First-principles data

Calculations on CsRbK2Na4Se4 (space group I4mm) with B1WC (remark: doubtful: it includes the strain energy of another functional's geometry) yield an energy of mixing ΔE_mix (reference states: RbKNa₂Se₂ and CsKNa₂Se₂, both in space group P4mm) of 0.678 meV per atom.